Q: What does PBE give for a Hf substitutional on Zr in t-zirconium dioxide (1 in 8)?
A: The calculated largest E<sub>g</sub> near the Fermi energy is 4.098 eV and the calculated energy gap between occupied and unoccupied states is 4.098 eV.
As measured, undoped ZrO2 (tetragonal, P42/nmc) has a band gap of 5.8 eV.

Q: What does PET-OMAD-S (machine-learned potential) give for a neutral N-site vacancy (site 3 of 3) in Hf<sub>4</sub>ZrN<sub>5</sub> (R-3m) (30-atom cell, from the pure elements)?
A: The energy of formation is 3.25 eV.

Q: What does r²SCAN give for a neutral Si-site vacancy (4-fold site) in GeSi<sub>5</sub>N<sub>8</sub> (R-3m) (28-atom cell)?
A: The net spin magnetisation per cell is 2 μ_B and the largest local magnetic moment (spin contribution) is 0.514 μ_B.

Task: estimate the PBE result for a neutral Ge-on-Se antisite defect (site 2 of 3) in La<sub>3</sub>CuGeSe<sub>7</sub> (P6<sub>3</sub>) (24-atom cell).
Answer: largest atomic shift in the host crystal 0.112 angstrom